Q: What does r2SCAN+U give for Bi<sub>2</sub>MnPdO<sub>6</sub> (R3, rhombohedral)?
A: The mean Bader charge on bismuth atoms is 1.94 e, the mean Bader charge on manganese atoms is 1.67 e, the mean Bader charge on palladium atoms is 1.37 e and the mean Bader charge on oxygen atoms is -1.15 e.

Task: estimate the r2SCAN+rVV10 result for Tl<sub>3</sub>Cd<sub>2</sub>I<sub>7</sub> (Pbam, orthorhombic).
Answer: mean Bader charge on thallium atoms 0.62 e, mean Bader charge on cadmium atoms 0.84 e and mean Bader charge on iodine atoms -0.51 e

Task: estimate the r2SCAN result for La<sub>2</sub>MgZn<sub>5</sub> (Cmcm, orthorhombic).
Answer: mean Bader charge on lanthanum atoms 1.24 e, mean Bader charge on magnesium atoms 0.88 e and mean Bader charge on zinc atoms -0.67 e

Task: estimate the r2SCAN result for HfZrTiPd<sub>4</sub>As<sub>4</sub> (Pm, monoclinic).
Answer: mean Bader charge on hafnium atoms 1.73 e, mean Bader charge on zirconium atoms 1.66 e, mean Bader charge on titanium atoms 1.51 e, mean Bader charge on palladium atoms -0.44 e and mean Bader charge on arsenic atoms -0.78 e

Q: What does r2SCAN give for LaYbO<sub>3</sub> perovskite?
A: The mean Bader charge on lanthanum atoms is 2.11 e, the mean Bader charge on ytterbium atoms is 2.11 e and the mean Bader charge on oxygen atoms is -1.41 e.

Q: What does r2SCAN+rVV10 give for 3R-Ta<sub>2</sub>CS<sub>2</sub>?
A: The mean Bader charge on tantalum atoms is 1.94 e, the mean Bader charge on carbon atoms is -2.04 e and the mean Bader charge on sulfur atoms is -0.92 e.

Q: What does r2SCAN+rVV10 give for In<sub>2</sub>Se<sub>3</sub> (I4<sub>1</sub>/amd, tetragonal)?
A: The mean Bader charge on indium atoms is 1.23 e and the mean Bader charge on selenium atoms is -0.82 e.

Q: What does r2SCAN give for ScNi<sub>2</sub>Cu (P4/mmm, tetragonal)?
A: The mean Bader charge on scandium atoms is 1.52 e, the mean Bader charge on nickel atoms is -0.56 e and the mean Bader charge on copper atoms is -0.39 e.

Task: estimate the r2SCAN+U result for CaCr(PO<sub>4</sub>)<sub>2</sub> (P-3, trigonal).
Answer: mean Bader charge on calcium atoms 1.71 e, mean Bader charge on chromium atoms 2.20 e, mean Bader charge on phosphorus atoms 3.88 e and mean Bader charge on oxygen atoms -1.46 e

Task: estimate the r2SCAN result for La<sub>3</sub>Rh<sub>9</sub>Sn<sub>3</sub>Si<sub>2</sub> (P-62m, hexagonal).
Answer: mean Bader charge on lanthanum atoms 1.47 e, mean Bader charge on rhodium atoms -0.76 e, mean Bader charge on tin atoms 0.41 e and mean Bader charge on silicon atoms 0.59 e

Q: What does r2SCAN+rVV10 give for MnSbS<sub>3</sub> (Pnma, orthorhombic)?
A: The mean Bader charge on manganese atoms is 1.32 e, the mean Bader charge on antimony atoms is 1.29 e and the mean Bader charge on sulfur atoms is -0.87 e.

Q: What does r2SCAN+rVV10 give for Ca<sub>4</sub>P<sub>2</sub>Te (I-42d, tetragonal)?
A: The mean Bader charge on calcium atoms is 1.41 e, the mean Bader charge on phosphorus atoms is -2.06 e and the mean Bader charge on tellurium atoms is -1.51 e.